| Formula | Functional | Remark | Segregation energy from its most stable site in bulk Al (negative if bound) [eV] |
|---|---|---|---|
| Cu diffusion along the Σ19 (331)[1-10] symmetric tilt grain boundary in fcc Al | PBEsol | the same calculation in r2SCAN missed its lab check | -0.40 |